First-principles data

ilmenite-type lithium niobate (R-3, No. 148), silicon at the oxygen position (Si(O)), 1 out of 24
functional: LDA
remark: doubtful: it includes the strain energy of another functional's geometry
energy of substitution: 7.11 eV

NiCoZr2 (P2_1/m, No. 11), (010)-oriented surface, 4.0 Å thin film
functional: LDA
DOS within ~0.2 eV of EF: 1.094 states/eV per atom

ordered AlP0.8As0.2 (Cm, No. 8), neutral phosphorus-on-arsenic antisite (P(As)), 50 atoms/cell
functional: AK13
calculated maximum bandgap in the neighbourhood of the Fermi energy: 2.886 eV
calculated energy gap between occupied and unoccupied states: 2.886 eV

CsScS2 (P63/mmc), (11-20) surface, 3.8 Å film
functional: r2SCAN
calculated bandgap energy: 3.15 eV

Ag6Pd7 (R-3m, No. 166), (10-11)-oriented surface, 13.3 Å thin film
functional: HSE06
remark: doubtful: it includes the strain energy of another functional's geometry
γ_surf: 1.04 J/m^2

SnYCsCl6 (P312, No. 149), (11-20)-oriented surface, 7.2 Å thin film
functional: r2SCAN
calculated bandgap energy: 4.35 eV

MnFe2Ni2 (R-3m), (0001) surface, 4.0 Å film
functional: PBEsol
WF: 3.81 eV

Al2GaB2N5 (Imm2, No. 44)
functional: LDA
electron effective mass m*: 0.42 mₑ

Hf3Te2 (I4/mmm, No. 139), bismuth at the hafnium position (Bi(Hf)) (13-fold site), 1 out of 15
functional: PET-OMat-S (machine-learned potential)
remark: doubtful: it includes the strain energy of another functional's geometry
energy of substitution: 1.32 eV

GaIr2Ti8 (C2/m, No. 12)
functional: r2SCAN-L
remark: doubtful: it includes the strain energy of another functional's geometry
formation energy from the elements: -0.48 eV per atom

PtRb3H5 (P4/mbm, No. 127), gold at the platinum position (Au(Pt)), 1 out of 4
functional: revTPSS
total spin moment ms of the cell: 1 μB
maximum spin magnetic moment on a single atom: 0.083 μB

Al3NiRh2 (P4/mmm, No. 123)
functional: HSE06
elastic tensor component C33: 337.5 GPa
elastic tensor component C44: 120.5 GPa
ν_VRH: 0.279
aggregate compressional wave velocity VP: 6.713 km/s
transverse elastic wave velocity in the polycrystal: 3.714 km/s
elastic-constant Debye temperature TD: 528.6 K

GaRh3 (Pm-3m, No. 221), (111)-oriented surface, 13.1 Å thin film
functional: HSE12s
remark: doubtful: it includes the strain energy of another functional's geometry
γ_surf: 1.69 J/m^2

Ba2Mg3Al (R-3m), Pb substituting for Al, 1 in 4
functional: SG4
energy of substitution: -0.99 eV

V2MnPd8 (C2/m)
functional: HSE06
DOS within ~0.4 eV of EF: 0.388 states/eV per atom
spin polarization near EF: 21.04 %
maximum spin magnetic moment on a single atom: 4.502 μB

Sc3O (P6_322, No. 182), (11-20)-oriented surface, 11.1 Å thin film
functional: PBEsol
DOS within ~0.2 eV of EF: 1.291 states/eV per atom